Task: estimate the MACE-MPA-0 (machine-learned potential) result for As4CdGeO2 (P-6m2) (remark: doubtful: it relaxed to a cell whose proportions differ from the given one's by over 8%).
Answer: volume per atom 19.2 Å³ per atom

Q: What does DFT (PBE) give for AgClINa (P4/mmm)?
A: The enthalpy of formation is -0.99 eV per atom.

Task: estimate the DFT (PBEsol) result for C4Ge4Si7Sn (P3m1) (at 5 GPa) (remark: doubtful: the cells may differ in a second way, such as a distortion that only some of them made, so their differences needn't come from the stated change).
Answer: volume change -5.568 %

Task: estimate the DFT (PBE) result for BaPdZnAs2 (C2/m) (+0.8% biaxial strain in the (001) plane).
Answer: lattice parameter along the a axis 13.12 angstrom, unit-cell parameter b 4.329 angstrom, c-axis length 8.611 angstrom, theoretical density 6.637 g cm⁻³, mean nearest-neighbour (NN) spacing 2.737 angstrom and smallest first-neighbour distance of arsenic 2.543 angstrom

Task: estimate the MACE-MPA-0 (machine-learned potential) result for AsPTa2 (P-6m2).
Answer: bulk modulus 192 GPa

Task: estimate the DFT (PBE) result for F4LuRb (R-3m).
Answer: volume per atom 17.1 Å³ per atom

Task: estimate the PBE+D3 result for SnGe (R3m).
Answer: calculated band-gap energy 0.00 eV

Task: estimate the PET-MAD-S 1.6 (machine-learned potential) result for As2CdPb (P-4m2) (at 2 GPa).
Answer: volume per atom 28.8 Å³ per atom